Simulation summary

At the r2SCAN meta-GGA level, tetragonal Zn2PdO4 (space group P4122, #91) (for T = 300 K) shows a lattice thermal conductivity of 19 W/(m K), an isotopically pure lattice thermal conductivity of 19 W/(m K), a lattice thermal conductivity in 100 nm grains of 6.3 W/(m K), a lattice thermal diffusivity of 6.3 mm²/s, an isochoric heat capacity of 2.92 MJ/(m³ K) and a heat capacity weighted anharmonic linewidth percent of frequency of 1.4.